Computed values

[SG4] Nb3Ir4Zn in P4/mmm: density of electronic states g(E) within roughly 0.4 eV on either side of the Fermi level = 0.791 states/eV per atom
[GAM] Ca2Ag5Zn2 in P4/mmm, Ga_Zn, 1 of 8 replaced: density of electronic states g(E) within roughly 0.4 eV on either side of the Fermi level = 0.398 states/eV per atom
[r²SCAN] Ni7Zn in Fm-3m, Fe_Ni (next to 12 Ni), 1 of 28 replaced: density of electronic states g(E) within roughly 0.4 eV on either side of the Fermi level = 0.912 states/eV per atom, spin polarization ratio near the Fermi energy = -62.67 %, net magnetic moment of the simulation cell (spin only) = 19.15 μB, largest local spin magnetic moment μ_spin = 3.141 μB
[r²SCAN] Ta4Nb2C3 in P3m1, neutral V_Nb (site 2 of 2), supercell of 36 atoms: density of electronic states g(E) within roughly 0.4 eV on either side of the Fermi level = 0.341 states/eV per atom